DFT results

With r²SCAN, we obtain for Be2PH (space group R-3m) a modulus of rigidity (G) of 58 GPa and a Young's modulus (Y) of 141 GPa.
With r²SCAN, we obtain for Lu<sub>3</sub>NaO<sub>12</sub>Rb<sub>4</sub>Ta<sub>2</sub> (space group P2<sub>1</sub>2<sub>1</sub>2, no. 18) (gap: HSE06, wavelength: 589, thickness: 500) a calculated Kane energy at the minimum direct band gap of 0.20 eV.
Calculations on BBeZr (space group P-6m2, no. 187) (spin-orbit: if heavy) with r²SCAN yield a phonon-limited resistivity at 300 K along the most conductive direction (r2SCAN, with any spin-orbit correction) of 12.58 μΩ cm, a resistivity along the most resistive direction divided by that along the least resistive (r²SCAN, any spin-orbit correction included) of 1.21, a ρ<sub>ph</sub>(77 K) from Ziman's formula (r2SCAN, with any SOC correction) of 0.93 μΩ cm, a temperature coefficient of resistivity (TCR) due to electron-phonon scattering at 300 K of 0.469 % per K, a Drude relaxation time at 300 K (r2SCAN, with any spin-orbit correction) of 11.7 fs and a plasma frequency (r2SCAN, with any SOC correction) of 5.60 eV.
With r2SCAN's bands fitted to HSE06's (with spin-orbit coupling), we obtain for Zn5Te4S (space group Imm2) an input bandgap (HSE06+SOC) of 1.81 eV.
Calculations on W3O7N (space group Amm2) with r²SCAN yield a formation energy per atom of -2.01 eV per atom.
Calculations on NaSc3S4 (space group R-3m) with PBEsol yield a mean atomic volume of 18.3 Å^3/atom.
With HSE06, on the structure from r2SCAN+U+rVV10, we obtain for CaCu<sub>2</sub>O<sub>3</sub> (space group Pmmn, no. 59) a high-frequency dielectric constant ε<sub>∞</sub> of 4.75.
Calculations on In<sub>3</sub>KSe<sub>4</sub> (space group I422, no. 97) with r2SCAN+rVV10 yield a mean atomic volume of 27.5 Å^3/atom.
With r2SCAN+rVV10, we obtain for the (010) NbSe<sub>3</sub>Tl surface (space group Cmc2<sub>1</sub>, no. 36) a surface energy σ of 0.32 J/m2.
With r2SCAN+rVV10, we obtain for orthorhombic ZnSnN2 (space group Pna21) a calculated band gap of 0.52 eV.
Calculations on KInSb4 (space group Fdd2) with HSE06 yield a calculated smallest direct gap of 0.89 eV.
With r²SCAN, we obtain for Ta4C3SCl (space group P3m1) (remark: the magnetic order is undecided) a net magnetization of 0.02 μB/atom.